Computed values

Calculations on YGa$_2$AlN$_4$ (space group Pm) with r2SCAN yield a computed smallest direct gap of 2.549 eV. With LDA, we obtain for HfZrO$_4$ (space group P$\bar{4}$m2) a computed smallest direct gap of 4.323 eV. Calculations on GeSiO4 (space group P21) with HSE06@PBE yield a computed smallest direct gap of 6.258 eV. With PBE+D3(BJ), we obtain for Sb2SSeTe (space group R3m, no. 160) a computed smallest direct gap of 0.572 eV. Calculations on AlBN$_2$ (space group P3m1) (-3.6% biaxial strain parallel to (0001)) with GW (G0W0@PBE) yield a computed smallest direct gap of 6.408 eV. Calculations on KLiTa$_2$O$_6$ (space group R3) with HSE06@PBE yield a computed smallest direct gap of 4.669 eV. With r2SCAN+D3(BJ), we obtain for Mg6HgTe7 (space group R3m) a computed smallest direct gap of 1.127 eV. With LDA, we obtain for rutile TiO2 (space group P42/mnm) a computed smallest direct gap of 1.852 eV. As measured, it has a smallest direct gap of 3.2 eV (rutile). Calculations on CsRbCl2 (space group P-3m1) with GW (G0W0@PBE) yield a computed smallest direct gap of 7.622 eV. With PBEsol+D3(BJ), we obtain for Na$_2$Zn$_2$O$_3$ (space group P2$_1$/c) (-3.6% equibiaxial strain in (100), other strain components zero) a computed smallest direct gap of 1.215 eV. Calculations on HgB2TiO6 (space group R-3) with PBEsol+U yield a computed smallest direct gap of 2.513 eV. Calculations on K$_2$Au$_2$GeSe$_4$ (space group Fddd) with PBE yield a computed smallest direct gap of 1.306 eV. Calculations on Si with B3LYP yield a computed smallest direct gap of 3.959 eV. In experiments on it, the smallest direct gap is 3.4 eV (diamond, approximate). With HSE06@PBE, we obtain for GaAlAs2 (space group P-4m2) a computed smallest direct gap of 1.905 eV. Calculations on Ge$_3$Si$_5$ (space group P3m1) (shear strain of +3.38% between the [1$\bar{1}$00] and [0001] directions) with PBE0 yield a computed smallest direct gap of 1.967 eV. With LDA, we obtain for InGaAl2O6 (space group R3) (+0.8% biaxial strain in the (0001) plane) a computed smallest direct gap of 2.831 eV.